compound & symmetry & system & functional & remark & result \\
\hline
amorphous In-Ga-Zn oxide (In:Ga:Zn = 10:1:1) & - & In atom (with a share of the trapped electrons; neighbours O at 2.07, 2.11 and 2.13 Å; nearest metal In at 3.17 Å; 3.86 Å from the defect) at an O vacancy holding one H (charge -1; as H on metal; the missing O was bonded to 3 In; nearest metals In at 2.1 Å, In at 2.1 Å, In at 3.1 Å, In at 3.6 Å and Ga at 3.7 Å) & HSE06 on r2SCAN geometries & such values missed their lab check, which had only other elements; a learned potential made the glass; it may ionize in a larger cell; metals trap two of the electrons, and in HSE06 such forms are almost never as stable as charge +1; includes a lasting rearrangement of the glass & ¹¹⁵In NQCC (C_Q) 191 MHz; quadrupole asymmetry parameter η 0.55 \\
freestanding (101)-oriented rutile SnO2 (P42/mnm) film 6 cation layers thick & - & each surface carrying 1 added HF per 27 Å² & r2SCAN+rVV10 & not checked against measurements & mean Bader charge of the cations in cation layer 1, counted inward from the surface and averaged over the two faces 2.56 e; mean Bader charge of the cations in cation layer 2, counted inward from the surface and averaged over the two faces 2.60 e; mean Bader charge of the cations in cation layer 3, counted inward from the surface and averaged over the two faces 2.60 e \\
the gas-phase ion-pair formation e⁻ + TaEt → Ta⁺ + C2H5⁻ + e⁻ & - & - & B2GP-PLYP-D3(BJ)//ωB97X-D3(BJ) & not checked against measurements; an atom's spin-orbit lowering may be too small & thermodynamic energy threshold E_thr at 0 K 10.28 eV \\
vacuum-separated ZrO2 (101) slab containing 8 cation planes and constructed from the non-centrosymmetric orthorhombic structure (space group Pca2_1) & - & unpassivated film, in-plane lattice biaxially strained by -3%, c is the polar axis, surface names follow its pre-relaxation polarization & HSE06 on r2SCAN+rVV10 geometries & not checked against measurements; the film left that phase as it relaxed, and what it became depends on the search & (E_slab − N·E_bulk)/(2A), with E_bulk at the same strain as the slab 1.564 J/m2; E − E_bulk(monoclinic P21/c, unstrained) 560.6 meV per cation; vacuum level difference between the polar faces (positive minus negative) 0.00 eV \\
bcc W symmetric tilt Σ9 (114)/[1-10] GB with F solute & - & Γ = 1/0.85 atoms/nm² & DFT (r2SCAN) & only its sign was checked against measurements & Rice-Wang change in work of separation per solute atom, solute at its most stable site on either fracture surface (negative if embrittling) -3.82 eV; segregation-induced change in ideal work of fracture per unit area, solute at its most stable site on either fracture surface -0.72 J/m2 \\
the reaction TaCp(CO)4* → Ta(CO)4* + (Cp)* on Si-terminated TaSi2(10-12) & - & - & harmonic transition-state theory on rev-vdW-DF2 & this method missed its lab check on barriers; the surface itself rearranges; DFT didn't follow the whole path & base-10 logarithm of the forward reaction rate constant in s⁻¹ at 200 °C 2.1; base-10 logarithm of the forward reaction rate constant in s⁻¹ at 300 °C 4.1; base-10 logarithm of the forward reaction rate constant in s⁻¹ at 400 °C 5.6; log10(k_rev/s⁻¹) at 300 °C, per site at unit coverages -2.8; log10 of the reactive uptake coefficient per gas-surface collision at T = 300 °C -5.5 \\
acac-release step BHOC(CH3)(CHC(CH3)(O))* ⟶ acac* + BH* at the Cu(111) surface & - & acac: acetylacetonate & r2SCAN+rVV10//rev-vdW-DF2 & the same calculation in rev-vdW-DF2 missed its lab check & forward barrier Ea,fwd, referenced to the adsorbed reactant 1.04 eV \\
second transition state in the aqueous cleavage of the Si-C bond of Si(OH)2F-CH3 (a cluster model of a low-k organosilicate) by OH⁻ & - & 3 further explicit waters, etchant at 1 mol/L, associative path; at this point: Si-C breaks and 2 H transfers & ωB97M-V/SMD//B3LYP-D4 & - & Wiberg index of the scissile Si–C bond to the leaving group 0.20; IAO partial charge of the central Si 1.93 e; IAO partial charge of the leaving carbon atom -1.05 e \\
Mo(NMe2)4 adsorbed on amorphous SiO2 with 4.1 OH per nm² & - & molecular adsorption, coverage 0.69 nm⁻² & rev-vdW-DF2//r2SCAN+rVV10 & the same calculation in r2SCAN+rVV10 missed its lab check; one small patch, and a learned potential made the glass; the surface is metastable, as it has a lower form; at best metastable, as a reacted form is lower in r2SCAN+rVV10 & energy of adsorption, negative when adsorption is favorable -1.27 eV \\
interstitially incorporated H close to where the Al2O3 film meets the 4H-SiC(0001) substrate & - & 4.9 Å into the amorphous Al2O3 from interface 1, the Si face, (0001), of 4H-SiC against Al2O3, bonded to 1 O at charge +1, bonded to 2 Al at charge -1 & hybrid DFT (HSE06) & one site in one model; this method missed its lab check & isotropic 1H hyperfine splitting constant of the atom bearing the most spin density, in the 0 charge state 1372.6 MHz \\
antipolar orthorhombic Pbca HfO2 with a zirconium cation fraction of 50% & - & zero external stress, random alloy modelled by one Hf16Zr16O64 SQS & DFT (PBEsol) & not checked against measurements & energy above the polar orthorhombic phase (Pca2_1) -13.9 meV per formula unit \\
ordered In0.125Al0.875N & Cm, no. 8 & Mn at the Al position, ordered-alloy cell, site 4b, N coordination number 4, mean interatomic distance to these N atoms 1.90 Å & hybrid DFT (HSE06) & less sure for a partly filled d or f shell; the host's gap may be too narrow; this method missed its lab check & (+1/+2) level relative to the valence band maximum 0.44 eV; (+1/+2) level's depth below the conduction band minimum 4.11 eV; (0/+1) level relative to the valence band maximum 1.06 eV; (0/+1) level's depth below the conduction band minimum 3.49 eV; (-1/0) level relative to the valence band maximum 2.20 eV; (-1/0) level's depth below the conduction band minimum 2.35 eV \\
Ga3≡N• dangling bond near the SiO2/polar GaN interfaces & - & SiO2 on N-face GaN(000-1), 1.1 Å into GaN from interface 2, Fermi energy at the GaN valence band edge, with respect to H2 molecules & HISS & one site in one model; not checked against measurements & E^f (q = 0), H-passivated site as reference 2.74 eV; E^f (q = -1), H-passivated site as reference 4.89 eV \\
two-atom system of uncharged Ne and Re in free space & - & lowest state found, impact parameter b = 0, vs. Ecm & scalar-relativistic LDA & not checked against measurements & r_min(E = 300 eV) 0.719 Å; r_min(E = 1000 eV) 0.514 Å; r_min(E = 3000 eV) 0.352 Å \\
a-HfO2 (6.7 OH/nm²) & - & reaction O-H* + Hf(OtBu)4 → O-Hf(OtBu)3* + tBuOH (Hf(OtBu)4 = tetrakis(tert-butoxo)hafnium) at a full inhibitor layer of butanethiol (bound by BuSH + OH* → C4H9S* + H2O; 3.3 per nm²), less one molecule per cell,, surface cell area 1.19 nm² & r2SCAN+rVV10 & an unconfirmed saddle; one patch of a glass that a learned potential made & shorter of the two reacting H-O distances at the TS 1.21 Å; longer of the two reacting H-O distances at the TS 1.23 Å; shorter of the two reacting Hf-O distances at the TS 2.17 Å; longer of the two reacting Hf-O distances at the TS 2.17 Å \\
gas-phase reaction Al(C2H5)2(CH3O) → Al(C2H5)(CH3O)(CH2) + CH3 & - & - & a collision-limit estimate on PBE0-D3(BJ) with Lindemann falloff & not checked against measurements & common logarithm of an upper bound to k in s⁻¹ at 300 °C, N2 bath gas at 100 Pa -12.0 \\
gas-phase ion-pair formation e⁻ + GeMe2(NH2)2 → GeMe(NH2)2⁺ + CH3⁻ + e⁻ & - & - & r2SCAN-D4//ωB97X-D3(BJ) & not checked against measurements & thermodynamic energy threshold E_thr at 0 K 9.13 eV \\
solution-phase oxidation by HO2⁻ of the Ge–Si linkage in GeH(OH)2–SiH3 (a cluster mimicking SiGe, with water as solvent) & - & extra explicit H2O: 3, etchant: 1 mol/L, reaction type: multistep oxidation & ωB97M-V/C-PCM//B3LYP-D4 & this method missed its lab check; the change with temperature is unreliable; ωB97M-V's barriers for Ge and SiGe are far above those from measured etch rates & log10 of the Eyring rate constant per bond (s⁻¹) at 80 °C and 1 M etchant 8.9 \\
β-Si3N4 & - & v_{N}-mediated As_{N} diffusion, path: the lowest for long-range travel along one line, charge +1 & hybrid DFT (HSE06) & not checked against measurements & lowest eigenvalue of the saddle-point elastic dipole tensor relative to the orientation-averaged ground state (positive for lattice expansion) -7.1 eV; middle eigenvalue of ΔP = P_saddle − ⟨P_ground state⟩, with ⟨ ⟩ the average over orientations (positive for lattice expansion) 4.5 eV; highest principal value of the activation elastic dipole tensor (saddle point minus orientation-averaged ground state, positive for expansion) 14.1 eV \\
two-atom system of uncharged Mn and Sn in free space & - & zero of energy at infinitely separated atoms, lowest electronic state obtained & scalar-relativistic r2SCAN & not checked against measurements & interaction energy at a separation of 0.3 Å 7992.0 eV; interaction energy at a separation of 0.35 Å 5387.5 eV; interaction energy at a separation of 0.4 Å 3768.1 eV; interaction energy at a separation of 0.45 Å 2724.3 eV; interaction energy at a separation of 0.5 Å 1999.9 eV; interaction energy at a separation of 0.6 Å 1071.1 eV \\
two-atom system of uncharged K and Ge in free space & - & lowest-energy state found, separate α and β spatial orbitals & scalar-relativistic CCSD(T) & unlike r2SCAN's & net number of unpaired electrons at 0.3 Å 1; net number of unpaired electrons at 0.5 Å 1 \\
gas-phase reaction [La(NHMe)3]2 → 2 La(NHMe)3 & - & - & a collision-limit estimate on PBE0-D3(BJ) & not checked against measurements & common logarithm of an upper bound on the high-pressure-limit rate constant in s⁻¹ at 200 °C -3.7; common logarithm of an upper bound on the high-pressure-limit rate constant in s⁻¹ at 300 °C 0.1; common logarithm of an upper bound on the high-pressure-limit rate constant in s⁻¹ at 400 °C 2.8 \\
zinc-blende SiGe & F-43m & interstitial C, an ordered alloy, net spin 0 μB at charge 0 and 1 μB at charge -1 & DD-r2SCAN + one-dimensional multiphonon theory with HSE06 coupling & from an extrapolated curve; other routes probably dominate; such values missed their lab check badly, and real capture can be far faster & σp (direct multiphonon, 300 K, q = -1) 8.8e-23 cm² \\
MoO2(CH3)I* → MoO2I* + CH3* on Mo(110) & - & - & r2SCAN+rVV10//rev-vdW-DF2 & this method puts whole depositions too far uphill; a bond is so stretched that an adsorbate may be little more than its pieces & ΔrE for separately adsorbed species -0.60 eV \\